{"formula": "Ni-Rh-Pt-Al compound NiRhPt4Al6", "sg": "I4/mmm, No. 139", "xc": "revTPSS", "remark": "doubtful: it includes the strain energy of another functional's geometry", "formation energy [eV/atom]": -0.88}
{"formula": "CdZn4S5", "sg": "R3m", "xc": "DFT (LDA)", "remark": "doubtful: it includes the strain energy of another functional's geometry", "formation energy [eV/atom]": -0.85}
{"formula": "CsNaK2I4", "sg": "P2/m", "xc": "DFT (PBEsol)", "formation energy [eV/atom]": -1.56}
{"formula": "MgZnS2", "sg": "P-4m2", "xc": "LAK", "remark": "doubtful: it includes the strain energy of another functional's geometry", "formation energy [eV/atom]": -1.40}
{"formula": "yttrium silver silicide Y2AgSi", "sg": "Fm-3m, No. 225", "xc": "rSCAN", "formation energy [eV/atom]": -0.52}
{"formula": "PbSn4S2Se3", "sg": "Imm2, No. 44", "xc": "DFT (PBEsol)", "formation energy [eV/atom]": -0.47}
{"formula": "yttrium zirconium oxide Y2Zr2O7", "sg": "C2/m, No. 12", "xc": "optB86b-vdW", "remark": "doubtful: it includes the strain energy of another functional's geometry", "formation energy [eV/atom]": -3.66, "experimental value": "Y2Zr2O7 (Fm-3m): formation enthalpy = -985.18 kcal/mol (298 K)"}
{"formula": "Sn3Mg3S4Se2", "sg": "P3m1, No. 156", "xc": "DFT (PBEsol)", "formation energy [eV/atom]": -0.89}
{"formula": "rhenium telluride ReTe2", "sg": "P-6m2, No. 187", "xc": "vdW-DF-cx", "remark": "doubtful: it includes the strain energy of another functional's geometry", "formation energy [eV/atom]": 0.23}
{"formula": "Hg6S2Te3Se", "sg": "P1, No. 1", "xc": "hybrid DFT (HSE06)", "formation energy [eV/atom]": -0.26}
{"formula": "Zr2SSe3", "sg": "P-1", "xc": "rev-vdW-DF2", "remark": "doubtful: it includes the strain energy of another functional's geometry", "formation energy [eV/atom]": -1.44}
{"formula": "Cu-Au-Sn compound CuAuSn", "sg": "I4/mmm, No. 139", "xc": "vdW-DF3-opt2", "formation energy [eV/atom]": -0.09}
{"formula": "tin telluride Sn2Te5", "sg": "C2/m, No. 12", "xc": "BEEF-vdW", "formation energy [eV/atom]": -0.11}
{"formula": "In5GaP5As", "sg": "P3m1", "xc": "DFT (r2SCAN)", "formation energy [eV/atom]": -0.37}
{"formula": "NiPtGe2Si2", "sg": "R-3m, No. 166", "xc": "DFT (PBEsol)", "formation energy [eV/atom]": -0.35}
{"formula": "SnSc2SeS3", "sg": "Cm, No. 8", "xc": "DFT (r2SCAN)", "formation energy [eV/atom]": -1.63}
{"formula": "Ba2ZnWO6", "sg": "Fm-3m", "xc": "DFT (LDA)", "formation energy [eV/atom]": -2.82}
{"formula": "Nb2Os3Sn2", "sg": "R3m", "xc": "hybrid DFT (HSE06)", "formation energy [eV/atom]": -0.26}
{"formula": "Ag-Au-Sn compound AgAuSn", "sg": "R-3m, No. 166", "xc": "PET-MAD-S 1.6 (machine-learned potential)", "formation energy [eV/atom]": 0.02}
{"formula": "ordered CdSe0.5Te0.5", "sg": "P3m1, No. 156", "xc": "PET-OMAD-S (machine-learned potential)", "formation energy [eV/atom]": -0.45}
{"formula": "Sn2Ba4SeS7", "sg": "P1, No. 1", "xc": "optB88-vdW", "formation energy [eV/atom]": -1.61}
{"formula": "molybdenum tungsten titanium silicide Mo2WTiSi4", "sg": "Pmm2, No. 25", "xc": "r²SCAN+SOC", "remark": "doubtful: it includes the strain energy of another functional's geometry", "formation energy [eV/atom]": -0.22}
{"formula": "C7Si", "sg": "R3m", "xc": "DFT (r2SCAN)", "formation energy [eV/atom]": 0.34}
{"formula": "Al2Ga4BSb7", "sg": "R3m, No. 160", "xc": "hybrid DFT (HSE06)", "remark": "doubtful: it includes the strain energy of another functional's geometry", "formation energy [eV/atom]": -0.09}